tetragonal HfTa₃Nb₂Au₂ (I4mm)
functional: DFT-PBEsol
bulk modulus: 189 GPa